Simulation summary

Within PBE, CdMnTe$_2$(10$\bar{1}$0) surface (P$\bar{3}$m1) (14.7 Å film) (remark: not the ground state) is found to have a specific surface energy of 0.27 J/m^2.
Within PET-MAD-S 1.6 (machine-learned potential), NiRuSi$_4$(101) surface (P4/mmm) (9.6 Å film) is found to have a specific surface energy of 1.20 J/m^2.
Within LDA, the (11-20) surface of ZrTiC2 (R-3m) (4.8 Å film) (remark: doubtful: it includes the strain energy of another functional's geometry) is found to have a specific surface energy of 3.94 J/m^2.
As$_2$Ga$_3$Sb(010) surface (Imm2) (18.5 Å film) was studied in revTPSS (remark: doubtful: it includes the strain energy of another functional's geometry), where its specific surface energy equals 0.61 J/m^2.